Computed values

compound, system, functional, remark, highest harmonic frequency from the guest-only partial Hessian [1/cm], 2nd largest harmonic wavenumber of the guest species with the host immobilized [1/cm], harmonic vibrational frequency of the guest's 3rd highest mode with the glass atoms frozen [1/cm], 4th highest harmonic frequency of the guest (host atoms fixed) [1/cm], 5th highest harmonic frequency of the guest (host atoms fixed) [1/cm], 6th highest harmonic frequency of the guest (host atoms fixed) [1/cm]
a-Y2Si2O7, "one triplet O2 molecule, static geometry at the minimum-energy site of one simulation cell, centre 2.4 Å from the closest atom of the guest-free glass, closest contact O···Y = 2.65 Å", r2SCAN+rVV10, a learned potential made the glass; the search can miss sites where the gas takes an electron or reacts, 1590, 210, 190, 180, 150, 100